Simulation summary

## HfS2 (P-3m1) with 2.08% As substitution for S (6.2×10²⁰ cm⁻³), ordered uncharged dopants in a bulk layered crystal, r2SCAN+rVV10-optimized lattice of the undoped material, spin-orbit effects ignored
r2SCAN on r2SCAN+rVV10 geometries results
remark: not checked against measurements; the valence band edge is ill-defined
computed mean energy of the lowest minority-spin impurity band in the gap (above the valence band edge): 0.10 eV
computed bottom of the lowest minority-spin impurity band in the gap (above the valence band edge): 0.02 eV
computed top of the lowest minority-spin impurity band in the gap (above the valence band edge): 0.25 eV
filling of the lowest minority-spin impurity band in the gap: 100 %
share on As of the lowest minority-spin impurity band in the gap: 26 %
share on As's neighbors of the lowest minority-spin impurity band in the gap: 16 %